First-principles data

reaction Sn(NH2)4(g) + e⁻ → Sn(NH2)3(g) + NH2⁺(g) + 2e⁻ / B2GP-PLYP-D3(BJ)//ωB97X-D3(BJ) (remark: not checked against measurements) / minimum energy thermochemically required for the reaction at 0 K 14.17 eV
the reaction Al(CH3O)I* → AlI* + CH3O* on Al-terminated Al3Ta(110) / rev-vdW-DF2 (remark: the saddle has no imaginary mode on a rigid slab) / TS Al···O distance (bond cleavage) 3.31 Å / Bader charge on the adsorbate in the transition state (net) -1.41 e / zero-point energy contribution to the forward activation barrier -0.02 eV
amorphous In-Ga oxide (In:Ga = 3:1), O atom (neighbours Ga at 1.84 Å (which has 3 O), Ga at 1.91 Å (4 O), In at 2.27 Å (6 O); 2.16 Å from the defect) at an O vacancy (charge +1; the missing O was bonded to 1 In and 2 Ga; nearest metals Ga at 1.7 Å, Ga at 2.2 Å, In at 2.2 Å, In at 3.2 Å and Ga at 3.2 Å) / DFT-r2SCAN (remark: a learned potential made the glass; this form is never the stable one in HSE06) / spin-up minus spin-down s-electron count in the atomic PAW sphere 0.006 electrons / p-electron spin moment of the atom within its PAW sphere 0.062 electrons
polar orthorhombic (Pca21) Hf0.5Zr0.5O2 with Sb on 18.8% of the cation sites and compensating vacancies on 4.69% of the O sites, stress-free, one quasi-random Hf13Zr13Sb6O61 cell, uniform polarization reversal with oxygen crossing the cation planes, through Pbcm / r2SCAN+rVV10 (remark: this method missed its lab check; real films switch at far lower fields) / intrinsic coercive field from the maximum slope of the switching path, forward 15.4 MV/cm / intrinsic coercive field for backward switching, from the steepest slope of the energy path 12.3 MV/cm